First-principles data

r²SCAN gives Ni_Pb in ordered PbZr0.5Ti0.5O3 (R3m, rhombohedral) (site 3a, first coordination shell 9 × O, average site–O distance 2.77 Å) (remark: this charge state isn't settled) a nearest-neighbour Ni–O distance, charge state +1 of 1.80 Å, a displacement of Ni from the lattice site in charge state +1 of 1.48 Å, a nearest-neighbour Ni–O distance, charge state 0 of 1.88 Å, a displacement of Ni from the lattice site in charge state 0 of 1.56 Å, a nearest-neighbour Ni–O distance, charge state -1 of 2.03 Å and a displacement of Ni from the lattice site in charge state -1 of 1.60 Å. r2SCAN+rVV10 gives a shorted capacitor of wurtzite Al0.67Sc0.33N (0001) between Ti-ended TiN(111) electrodes (10 cation planes thick, ordered alloy with zigzag chains of the rarer cation, rock-salt TiN strained to fit the film, abrupt single-domain model) (remark: not checked against measurements; the electrode is strained by up to 5.6%) a normal component of the electric field within the film (negative if directed against the polarisation) of 4.9 MV/cm. B2GP-PLYP-D3(BJ)//ωB97X-D3(BJ) gives the gas-phase ion-pair formation e⁻ + LaCl2(NEtMe) → LaCl(NEtMe)⁺ + Cl⁻ + e⁻ (remark: not checked against measurements) a thermochemical threshold Eth(0 K) of 6.96 eV. r2SCAN+rVV10 predicts that (cyclopentadienyl)tris(dimethylamido)hafnium adsorbed on a full inhibitor layer of benzotriazole (bound by benzotriazole + NH2* → C6H4N3* + NH3; 3.4 per nm²) on a-Si3N4 with 4.3 NH2/nm² and 4.3 NH/nm² (simulation cell cross-section 1.16 nm²) (remark: one patch of a glass that a learned potential made; the slab has a lower form) has a closest-contact distance r_min from adsorbate H to inhibitor H of 2.21 Å, a Δz of the precursor's Hf from the undisturbed layer's top heavy atom, positive above it of 2.4 Å and a Bader net charge of the adsorbate of 0.00 e. rev-vdW-DF2 on r2SCAN+rVV10 geometries predicts that one Ne atom on free-standing pristine monolayer 1T-HfS2 (remark: r2SCAN+rVV10 missed its lab check on the few such cases measured) has a physisorption binding energy Eb (negative for a bound state) of -0.036 eV. ωB97M-V without VV10//ωB97X-D3(BJ) predicts that gaseous ZnCl2(C2H4) (name: dichloro(ethylene)zinc) (remark: not checked against measurements) has an average static electronic dipole polarizability of 11.5 Å3. r²SCAN predicts that regular Si-Si bond near the Si4O5N2/Si(001) interface (0.1 Å into the amorphous Si4O5N2 from interface 2, total charge 0, reaction: Si-Si + H2 → Si-H + H-Si) (remark: one path at one site in one model; more than one step, with one saddle converged; only H's modes are counted; not checked against measurements) has a change in forward barrier height due to zero-point energy, for hydrogen of -0.031 eV, a ZPE correction to the forward barrier (D) of -0.022 eV, a zero-point shift of the backward barrier, protium of -0.147 eV, a change in reverse barrier height due to zero-point energy, D case of -0.104 eV, a ZPE correction to the reaction energy (H) of 0.116 eV and a ΔE_ZPE (reaction, D) of 0.082 eV. LAK on r2SCAN geometries predicts that an In atom (bonded to 6 O; 3.68 Å from the defect) at interstitial H (charge -1; as H on metal; nearest metals Zn at 1.7 Å, In at 1.9 Å, Zn at 2.5 Å, Zn at 3.2 Å and In at 3.3 Å) in indium zinc oxide (amorphous, 1 In per 1 Zn) (remark: such values missed their lab check, which had only other elements; a learned potential made the glass; usually not the lowest form at this charge; the sign means little, as η is near 1) has a ¹¹⁵In NQCC (C_Q) of -209 MHz. scalar-relativistic r2SCAN gives an isolated neutral Be–Cd atom pair (sign convention: + for a positive Cd end, state: lowest found) a permanent dipole moment (PDM) at R = 2.6 Å of 0.44 D. r²SCAN predicts that the 90° basal-plane Shockley partial in indium(III) nitride (InN) (P63mc, hexagonal) (Burgers vector 1/3⟨1-100⟩, line along ⟨11-20⟩, glide plane (0001), core structure: glide set, with the double-period reconstruction, dipole array with cores 17 Å apart) (remark: this method missed its lab check; the cell has little or no gap, so it may not be converged; depends a little on where the elastic correction puts the line; the structures' cores lie at unlike spacings) has an E_core − E_core(lowest structure in r2SCAN), In/N core average of 0.072 eV/Å. r2SCAN-D4//ωB97X-D3(BJ) gives the gas-phase dissociative electron attachment e⁻ + Zr(iPr)Cl3 → ZrCl3⁻ + iPr (remark: not checked against measurements; a ground state's spin is unsure) a thermochemical threshold Eth(0 K) of 1.21 eV. HSE06 predicts that Y_Al in Al7 B1 N8 (Cm, monoclinic) (ordered compound, not a random alloy, Wyckoff site 4b, 4 × N at d_avg = 1.90 Å) has a nearest-neighbour Y–N distance, charge state +3 of 2.15 Å, a displacement of Y from the lattice site in charge state +3 of 0.37 Å, a nearest-neighbour Y–N distance, charge state +2 of 2.14 Å, a displacement of Y from the lattice site in charge state +2 of 0.33 Å, a nearest-neighbour Y–N distance, charge state 0 of 2.12 Å and a displacement of Y from the lattice site in charge state 0 of 0.08 Å. a collision-limit estimate on r2SCAN-D4//PBE0-D3(BJ) gives the gas-phase reaction ScCp2(OiPr) → ScCp2 + OiPr (remark: not checked against measurements) a common logarithm of an upper bound on the high-pressure-limit rate constant in s⁻¹ at 200 °C of -27.7, a common logarithm of an upper bound on the high-pressure-limit rate constant in s⁻¹ at 300 °C of -19.4 and a common logarithm of an upper bound on the high-pressure-limit rate constant in s⁻¹ at 400 °C of -13.5. r²SCAN predicts that a Ga atom (bonded to 4 O; 3.96 Å from the defect) at an O vacancy (charge +2; the missing O was bonded to 3 Ga; nearest metals Ga at 1.9 Å, Ga at 2.0 Å, Ga at 2.1 Å, Ga at 2.7 Å and Ga at 2.9 Å) in amorphous Ga2O3 (remark: such values missed their lab check; a learned potential made the glass) has a nuclear quadrupole coupling constant C_Q of ⁷¹Ga of -20.0 MHz and a quadrupole asymmetry parameter η of 0.51. r2SCAN on r2SCAN+rVV10 geometries predicts that one He atom in low-density amorphous form of SiO2 (remark: not checked against measurements; the glass is a bond-switching model; in some cells what the saddle joins is unconfirmed, or the top is approximate, as no saddle converged) has an activation energy for permeation, from the gas phase to the top of the easiest path through the glass (median of 5 cells) of 0.02 eV and a migration barrier from the lowest-energy site to the highest saddle point on the most favorable path through the glass, median across 5 simulation cells of 0.02 eV. r²SCAN gives an In atom (neighbours O at 2.08, 2.13, 2.22 and 2.22 Å; H at 1.84 Å; nearest metal Zn at 2.97 Å; 1.84 Å from the defect) at an O vacancy holding one H (charge +1; as H on metal; the missing O was bonded to 4 In; nearest metals In at 2.0 Å, In at 2.2 Å, In at 2.8 Å, In at 3.0 Å and In at 3.6 Å) in indium zinc oxide (amorphous, 5 In per 1 Zn) (remark: such values missed their lab check, which had only other elements; a learned potential made the glass) a ¹¹⁵In NQCC (C_Q) of -155 MHz and a quadrupole asymmetry parameter η of 0.46. harmonic transition-state theory on rev-vdW-DF2 gives the Rh(C2H4)_ads → Rh_ads + C2H4_ads step on the Al/Rh-terminated RhAl(110) surface (remark: this method missed its lab check on barriers) a log₁₀ of the forward rate constant kf (s⁻¹) at 200 °C of 5.7, a log₁₀ of the forward rate constant kf (s⁻¹) at 300 °C of 6.8, a log₁₀ of the forward rate constant kf (s⁻¹) at 400 °C of 7.6 and a log10 of the reverse reaction rate per site in s⁻¹ at unit coverages and 300 °C of 9.7. scalar-relativistic r2SCAN gives an isolated neutral Si–Zn atom pair (spin treatment: unrestricted, state: lowest found) a net number of unpaired spins at a separation of 0.8 Å of 2, a net number of unpaired spins at a separation of 0.9 Å of 2, a net number of unpaired spins at a separation of 1 Å of 2, a net number of unpaired spins at a separation of 1.1 Å of 2, a net number of unpaired spins at a separation of 1.2 Å of 2 and a net number of unpaired spins at a separation of 1.3 Å of 2. r2SCAN on r2SCAN+rVV10 geometries gives the reaction Si-H + HCl → Si-Cl + H2 of one molecule with one Si-H bond in hydrogenated amorphous silicon carbide (SiC:H) with 42% H (modelled as Si40C44H60) (at one 1.49 Å bond picked for a low transition state, with the attacked Si bonded to 1 H and 3 C, and the leaving H to 1 Si) (remark: barely checked against measurements; the glass is a bond-switching model; probably about 0.2 eV too low, to judge by coupled cluster on molecules) a saddle-point energy (isolated molecule + pristine glass taken as zero) of 1.00 eV and an activation barrier ΔE‡ referenced to the molecule's most stable precursor state at the bond of 0.90 eV. rev-vdW-DF2 gives cyclo[CCCH2CHCHCHCHCH](ads) on Cu(111) (remark: this method missed its lab check) an E_f (vs. CH4(g), H2(g)) of 10.19 eV. r2SCAN-D4//ωB97X-D3(BJ) predicts that the gas-phase dissociative ionization e⁻ + ZrCl3(NEt2) → ZrCl3⁺ + NEt2 + 2 e⁻ (remark: not checked against measurements) has a thermochemical threshold Eth(0 K) of 11.47 eV. PBEsol predicts that undoped tetragonal HfO2 (P42/nmc) with charge-uncompensated vacancies on 3.12% of O sites (coherent with the polar phase's (001) plane at 0% biaxial strain, in its own energetically preferred orientation, Hf32O62 simulation cell) (remark: the same calculation in r2SCAN+rVV10 missed its lab check; the tetragonal cell has distorted in this method) has a ΔE vs. polar Pca21 film of 62.2 meV per formula unit. r2SCAN ΔSCF on r2SCAN+rVV10 geometries gives an O atom (in C5H8O2; bonded to H and C; donating an H bond to O) of reacted acetylacetone (enol) (inserted into a surface Ge-Si bond) on dimer-reconstructed Si0.5Ge0.5(100) bearing OH on Si and H on Ge in all dimers, in an alternating left-right pattern along the row (surface concentration Γ = 0.82 nm⁻²) (remark: one random arrangement of the alloy; other products may be lower) an EB(O 1s) (adsorbate-free surface E_vac = 0, calibrated to one experimental line) of 537.34 eV. transition-state theory on PBEsol with r2SCAN+rVV10's prefactor gives a single W adatom on Ta(110) with In in a quarter of its top layer (remark: not checked against measurements; the added element's arrangement is assumed; the prefactor is assumed, and may be tenfold off) a rate constant kex(25 °C) per path for exchange with a surface atom of 3.3e-05 s⁻¹, a rate constant kex(100 °C) per path for exchange with a surface atom of 0.081 s⁻¹, a rate constant kex(250 °C) per path for exchange with a surface atom of 600 s⁻¹ and a rate constant kex(400 °C) per path for exchange with a surface atom of 85000 s⁻¹.